* NbCuSi [Pnma], element: Cu: r²SCAN, harmonic RMS displacement of Cu along one axis at 298 K (r2SCAN) 0.071 Å